With PET-OMAD-S (machine-learned potential), we obtain for Pb3Sn2CGe4 (space group Imm2) a Hill-averaged shear modulus G_H of 21.32 GPa, a Hill-averaged Young's modulus of 56.03 GPa, a Poisson's ratio ν_H in the Hill approximation of 0.314, a longitudinal wave velocity of the polycrystalline aggregate of 3.341 km s⁻¹, a transverse elastic wave velocity in the polycrystal of 1.739 km s⁻¹ and an elastic Debye temperature θ_D of 192.2 K.

With PBE+D3(BJ), we obtain for ordered W0.75Mo0.25S2 (space group Pmm2) (-1% biaxial strain parallel to (010)) a directionally averaged hole effective mass (harmonic mean) of 0.707 m_0, a strain energy of 3.487 meV per atom and a half-trace of the in-plane stress tensor (compression negative) of -3.093 GPa.